TASK gives C8H6S2 [P21/c] a calculated Eg of 3.19 eV.

DFT (LDA) gives PdHBr6 [#12] a calculated Eg of 0.00 eV.